DFT results

Within hybrid DFT (HSE06), a calcium-on-scandium substitution in monoclinic ordered Sc0.125Al0.875N [Cm] (an ordered alloy) is found to have a nearest-neighbour Ca–N distance, charge state +2 of 2.20 Å, a Ca displacement from the ideal lattice site, charge state +2 of 0.12 Å, a nearest-neighbour Ca–N distance, charge state +1 of 2.18 Å, a Ca displacement from the ideal lattice site, charge state +1 of 0.12 Å, a nearest-neighbour Ca–N distance, charge state 0 of 2.16 Å and a Ca displacement from the ideal lattice site, charge state 0 of 0.11 Å.
Within DFT (r2SCAN), a calcium-on-indium substitution in w-indium mononitride is found to have a nearest-neighbour Ca–N distance, charge state 0 of 2.29 Å, a Ca displacement from the ideal lattice site, charge state 0 of 0.10 Å, a nearest-neighbour Ca–N distance, charge state -1 of 2.29 Å and a Ca displacement from the ideal lattice site, charge state -1 of 0.01 Å.